First-principles data

1. Y2IrPd3Ga4 (P-4m2), Si substituting for Ga (site 2 of 3), 1 in 12: hybrid DFT (HSE06) substitution energy -0.06 eV
2. tetragonal Ir4InSe8 (I-4m2, tetragonal), Rh dopant on an Ir site, 1 in 8: MACE-MPA-0 (machine-learned potential) substitution energy -0.35 eV
3. tetragonal MgC2 (magnesium acetylide) (P42/mnm, tetragonal), Cd dopant on a Mg site, 1 in 16: MS-PBEl substitution energy 2.23 eV
4. monoclinic BaMg9Al3 (C2/m, monoclinic), Zn dopant on a Mg site (10-fold site), 1 in 36: r2SCAN+SOC (remark: doubtful: it includes the strain energy of another functional's geometry) substitution energy -0.23 eV
5. tetradymite-type Bi2Te2Se (R-3m, rhombohedral), C dopant on a Se site, 1 in 7: MACE-MPA-0+D3(BJ) (machine-learned potential) substitution energy 4.96 eV
6. 2H-SnS2 (P-3m1), Bi substituting for Sn, 1 in 9: MACE-MPA-0+D3(BJ) (machine-learned potential) substitution energy 1.09 eV
7. YPt2Al3 (P-3m1), Zn substituting for Al, 1 in 27: PET-OMat-S (machine-learned potential) substitution energy 0.49 eV
8. delafossite YCuO2 (R-3m, rhombohedral), In dopant on a Cu site, 1 in 13: hybrid DFT (HSE06) substitution energy 1.04 eV